First-principles data

We ran r2SCAN+D3(BJ) on C2H2N2O (Pnma, No. 62) (under an applied pressure of 2 GPa) and found that its cell volume per atom is 9.7 Å³ per atom.